Calculations on tetragonal LaAg₂SnGe (I4mm, no. 107) with r2SCAN yield a main component Vzz of the EFG tensor at Sn of 8.30 ×10²¹ V/m², an asymmetry parameter η of the Sn EFG tensor of 0.00, a main component Vzz of the EFG tensor at Ge of 7.10 ×10²¹ V/m², an asymmetry parameter η of the Ge EFG tensor of 0.00, a magnitude of e²qQ/h at the Ge site of 33.7 MHz and a frequency of the uppermost Ge NQR line of 5.61 MHz.
Calculations on rhombohedral La₇FeBr₁₂ (R-3, no. 148) with r2SCAN+rVV10 yield a main component Vzz of the EFG tensor at Fe of -2.97 ×10²¹ V/m² and an asymmetry parameter η of the Fe EFG tensor of 0.04.
Calculations on orthorhombic CrMnAs₂ (Pmma, no. 51) with r2SCAN yield a main component Vzz of the EFG tensor at Cr of -1.91 ×10²¹ V/m², an asymmetry parameter η of the Cr EFG tensor of 0.11, a magnitude of e²qQ/h at the Cr site of 6.91 MHz, a frequency of the uppermost Cr NQR line of 3.46 MHz, a main component Vzz of the EFG tensor at Mn of -1.85 ×10²¹ V/m² and an asymmetry parameter η of the Mn EFG tensor of 0.06.
Calculations on rhombohedral Ta₂VCr₃ (R-3m, no. 166) with r2SCAN yield a main component Vzz of the EFG tensor at Ta of 2.31 ×10²¹ V/m², an asymmetry parameter η of the Ta EFG tensor of 0.00, a magnitude of e²qQ/h at the Ta site of 177 MHz, a frequency of the uppermost Ta NQR line of 37.9 MHz, a main component Vzz of the EFG tensor at V of -0.63 ×10²¹ V/m² and an asymmetry parameter η of the V EFG tensor of 0.00.
Calculations on Sc6InAl3 (P21/m) with r2SCAN yield a main component Vzz of the EFG tensor at In of -1.80 ×10²¹ V/m², an asymmetry parameter η of the In EFG tensor of 0.19, a magnitude of e²qQ/h at the In site of 33.7 MHz and a frequency of the uppermost In NQR line of 5.60 MHz.
With r2SCAN, we obtain for tetragonal PtCu₄ (I4/m, no. 87) a main component Vzz of the EFG tensor at Cu of 1.69 ×10²¹ V/m², an asymmetry parameter η of the Cu EFG tensor of 0.59, a magnitude of e²qQ/h at the Cu site of 8.97 MHz and a frequency of the uppermost Cu NQR line of 4.74 MHz.
With r2SCAN, we obtain for hexagonal YZrB₄ (P6/mmm, no. 191) a main component Vzz of the EFG tensor at B of 0.22 ×10²¹ V/m², an asymmetry parameter η of the B EFG tensor of 0.00, a magnitude of e²qQ/h at the B site of 0.217 MHz and a frequency of the uppermost B NQR line of 0.108 MHz.
Calculations on orthorhombic Cu₃SbSe₃ (Pnma, no. 62) with r2SCAN yield a main component Vzz of the EFG tensor at Sb of -20.2 ×10²¹ V/m², an asymmetry parameter η of the Sb EFG tensor of 0.23, a magnitude of e²qQ/h at the Sb site of 265 MHz and a frequency of the uppermost Sb NQR line of 78.6 MHz.
Calculations on monoclinic (H₃O)HSO₄ (P2₁/c, no. 14) with r2SCAN+rVV10 yield a main component Vzz of the EFG tensor at S of 4.25 ×10²¹ V/m², an asymmetry parameter η of the S EFG tensor of 0.27, a magnitude of e²qQ/h at the S site of 7.13 MHz and a frequency of the uppermost S NQR line of 3.61 MHz.
With r2SCAN, we obtain for trigonal MgHf (P-3m1, no. 164) a main component Vzz of the EFG tensor at Mg of -1.27 ×10²¹ V/m², an asymmetry parameter η of the Mg EFG tensor of 0.00, a magnitude of e²qQ/h at the Mg site of 6.11 MHz, a frequency of the uppermost Mg NQR line of 1.83 MHz, a main component Vzz of the EFG tensor at Hf of 16.0 ×10²¹ V/m² and an asymmetry parameter η of the Hf EFG tensor of 0.00.
With r2SCAN, we obtain for hexagonal Bi₂Nb₃S₆ (P6₃/mcm, no. 193) a main component Vzz of the EFG tensor at Bi of 80.7 ×10²¹ V/m², an asymmetry parameter η of the Bi EFG tensor of 0.00, a magnitude of e²qQ/h at the Bi site of 823 MHz, a frequency of the uppermost Bi NQR line of 137 MHz, a main component Vzz of the EFG tensor at Nb of -5.20 ×10²¹ V/m² and an asymmetry parameter η of the Nb EFG tensor of 0.26.
With r2SCAN, we obtain for tetragonal Zr₂Zn₂In (P4/mbm, no. 127) a main component Vzz of the EFG tensor at Zr of 9.73 ×10²¹ V/m², an asymmetry parameter η of the Zr EFG tensor of 0.04, a magnitude of e²qQ/h at the Zr site of 41.4 MHz, a frequency of the uppermost Zr NQR line of 12.4 MHz, a main component Vzz of the EFG tensor at Zn of -2.19 ×10²¹ V/m² and an asymmetry parameter η of the Zn EFG tensor of 0.80.
With r2SCAN, we obtain for Na3MoO4Cl (P4/nmm) a main component Vzz of the EFG tensor at Mo of -4.41 ×10²¹ V/m², an asymmetry parameter η of the Mo EFG tensor of 0.00, a magnitude of e²qQ/h at the Mo site of 2.34 MHz, a frequency of the uppermost Mo NQR line of 0.703 MHz, a main component Vzz of the EFG tensor at O of 1.73 ×10²¹ V/m² and an asymmetry parameter η of the O EFG tensor of 0.68.
Calculations on orthorhombic KTl₂Pb₂Br₇ (Imm2, no. 44) with r2SCAN+rVV10 yield a main component Vzz of the EFG tensor at Pb of -10.6 ×10²¹ V/m² and an asymmetry parameter η of the Pb EFG tensor of 0.98.
With r2SCAN+rVV10, we obtain for rhombohedral MgGa₂S₄ (R-3m, no. 166) a main component Vzz of the EFG tensor at Mg of -0.113 ×10²¹ V/m², an asymmetry parameter η of the Mg EFG tensor of 0.00, a magnitude of e²qQ/h at the Mg site of 0.546 MHz, a frequency of the uppermost Mg NQR line of 0.164 MHz, a main component Vzz of the EFG tensor at Ga of -7.09 ×10²¹ V/m² and an asymmetry parameter η of the Ga EFG tensor of 0.00.
Calculations on Ba3CdTa2O9 (P-3m1) with r2SCAN yield a main component Vzz of the EFG tensor at Cd of -2.35 ×10²¹ V/m², an asymmetry parameter η of the Cd EFG tensor of 0.00, a main component Vzz of the EFG tensor at Ta of 4.25 ×10²¹ V/m², an asymmetry parameter η of the Ta EFG tensor of 0.00, a magnitude of e²qQ/h at the Ta site of 326 MHz and a frequency of the uppermost Ta NQR line of 69.8 MHz.
With r2SCAN, we obtain for orthorhombic Sc₂TaN₃ (Pnma, no. 62) a main component Vzz of the EFG tensor at Ta of 7.74 ×10²¹ V/m², an asymmetry parameter η of the Ta EFG tensor of 0.98, a magnitude of e²qQ/h at the Ta site of 593 MHz and a frequency of the uppermost Ta NQR line of 114 MHz.
Calculations on La8AgAl2 (Immm) with r2SCAN yield a main component Vzz of the EFG tensor at Ag of -3.98 ×10²¹ V/m², an asymmetry parameter η of the Ag EFG tensor of 0.80, a main component Vzz of the EFG tensor at Al of 1.21 ×10²¹ V/m², an asymmetry parameter η of the Al EFG tensor of 0.24, a magnitude of e²qQ/h at the Al site of 4.29 MHz and a frequency of the uppermost Al NQR line of 1.27 MHz.
With r2SCAN, we obtain for CaFe2Al2B (P4/mmm) a main component Vzz of the EFG tensor at Ca of -1.62 ×10²¹ V/m², an asymmetry parameter η of the Ca EFG tensor of 0.17, a magnitude of e²qQ/h at the Ca site of 1.59 MHz, a frequency of the uppermost Ca NQR line of 0.341 MHz, a main component Vzz of the EFG tensor at Fe of -5.03 ×10²¹ V/m² and an asymmetry parameter η of the Fe EFG tensor of 0.76.
Calculations on monoclinic Sc₄Ni₂GaGe₄ (C2/m, no. 12) with r2SCAN yield a main component Vzz of the EFG tensor at Ni of -1.05 ×10²¹ V/m², an asymmetry parameter η of the Ni EFG tensor of 0.59, a magnitude of e²qQ/h at the Ni site of 4.13 MHz, a frequency of the uppermost Ni NQR line of 2.18 MHz, a main component Vzz of the EFG tensor at Ga of -3.94 ×10²¹ V/m² and an asymmetry parameter η of the Ga EFG tensor of 0.63.
Calculations on hexagonal HfZrBiSb (P-6m2, no. 187) with r2SCAN+rVV10 yield a main component Vzz of the EFG tensor at Hf of -7.62 ×10²¹ V/m², an asymmetry parameter η of the Hf EFG tensor of 0.00, a magnitude of e²qQ/h at the Hf site of 621 MHz, a frequency of the uppermost Hf NQR line of 133 MHz, a main component Vzz of the EFG tensor at Zr of -2.95 ×10²¹ V/m² and an asymmetry parameter η of the Zr EFG tensor of 0.00.
With r2SCAN, we obtain for LaPd2Ge2 (P4/nmm) a main component Vzz of the EFG tensor at La of 2.69 ×10²¹ V/m², an asymmetry parameter η of the La EFG tensor of 0.00, a magnitude of e²qQ/h at the La site of 13.4 MHz and a frequency of the uppermost La NQR line of 2.87 MHz.
With r2SCAN, we obtain for tetragonal La₂Ni₃Sb₄ (P-4m2, no. 115) a main component Vzz of the EFG tensor at La of -0.64 ×10²¹ V/m², an asymmetry parameter η of the La EFG tensor of 0.53, a magnitude of e²qQ/h at the La site of 3.20 MHz and a frequency of the uppermost La NQR line of 0.666 MHz.
With r2SCAN, we obtain for tetragonal Hf₂Ni₃ (I4/mmm, no. 139) a main component Vzz of the EFG tensor at Hf of 7.01 ×10²¹ V/m², an asymmetry parameter η of the Hf EFG tensor of 0.00, a magnitude of e²qQ/h at the Hf site of 571 MHz and a frequency of the uppermost Hf NQR line of 122 MHz.